When orthorhombic Ba3B2N4 (barium nitridoborate) (P2_12_12_1) (+2.4% biaxial (001) strain at constant perpendicular cell length) is calculated with DFT-PBEsol, the calculated minimum direct energy gap is 2.705 eV. We ran PET-OMat-S (machine-learned potential) on hexagonal HfZr (P-6m2) and found that its c44 is 41.74 GPa, its νH is 0.288, its longitudinal sound speed in the polycrystalline material is 4.065 km s⁻¹, its S-wave velocity of the polycrystalline material is 2.217 km s⁻¹ and its Debye temperature derived from elastic moduli is 259.2 K. When orthorhombic HfS8Ti2Zr (Amm2) is calculated with HSE03, the calculated minimum direct energy gap is 0.890 eV. We ran rSCAN on Ag3SCl (R3) (remark: doubtful: it includes the strain energy of another functional's geometry) and found that its formation energy is -0.31 eV/atom. When cubic HgSO4 (mercuric sulfate) (F-43m) is calculated with DFT (LDA), the effective mass of electrons is 0.47 mₑ. We ran DFT-PBE on HfZr2Ni3 (Amm2) (+3.6% uniaxial strain along [100]) and found that its calculated band-gap energy is 0.00 eV. When monoclinic Fe2GaSb (P2_1) (-2.4% biaxial (001) strain at constant perpendicular cell length) is calculated with DFT-PBE, the mean nearest-neighbour (NN) spacing is 2.474 Å, the distance from antimony to the closest atom in its first coordination shell is 2.494 Å and the maximum distance from Sb to its first-shell neighbors is 3.054 Å. When tetragonal N11Si6Y3 (P4bm) (at 4.5 GPa) is calculated with DFT-PBE, the effective mass of electrons is 2.02 mₑ.